{"formula": "FeGeF4", "sg": "C2/c", "xc": "r2SCAN+U+rVV10", "layer thickness between outermost nuclei [Å]": 4.44, "layer spacing in the crystal [Å]": 6.78, "shortest contact between layers [Å]": 3.32}
{"formula": "ThHSI", "sg": "R3m", "xc": "r2SCAN+rVV10", "layer thickness between outermost nuclei [Å]": 3.80, "layer strain when freed [%]": 0.2, "layer spacing in the crystal [Å]": 7.01, "shortest contact between layers [Å]": 3.98}
{"formula": "RhS4", "sg": "P21/c", "xc": "r2SCAN+rVV10", "layer thickness between outermost nuclei [Å]": 3.52, "layer spacing in the crystal [Å]": 6.33, "shortest contact between layers [Å]": 3.32}
{"formula": "CuSO4", "sg": "P21/m", "xc": "r2SCAN+rVV10", "layer thickness between outermost nuclei [Å]": 2.97, "layer spacing in the crystal [Å]": 4.65, "shortest contact between layers [Å]": 2.92}
{"formula": "Ba7SrPt3", "sg": "Cm", "xc": "r2SCAN+rVV10", "layer thickness between outermost nuclei [Å]": 3.37, "layer spacing in the crystal [Å]": 7.44, "shortest contact between layers [Å]": 4.72}
{"formula": "Li2SeI6", "sg": "R-3", "xc": "r2SCAN+rVV10", "layer thickness between outermost nuclei [Å]": 3.31, "layer strain when freed [%]": 0.0, "layer spacing in the crystal [Å]": 6.67, "shortest contact between layers [Å]": 4.12}
{"formula": "FrRb7O3", "sg": "P3m1", "xc": "r2SCAN+rVV10", "layer thickness between outermost nuclei [Å]": 3.13, "layer strain when freed [%]": 1.6, "layer spacing in the crystal [Å]": 7.79, "shortest contact between layers [Å]": 5.14}
{"formula": "BN", "sg": "P63/mmc", "xc": "r2SCAN+rVV10", "layer thickness between outermost nuclei [Å]": 0, "layer strain when freed [%]": 0.0, "layer spacing in the crystal [Å]": 3.26, "shortest contact between layers [Å]": 3.26}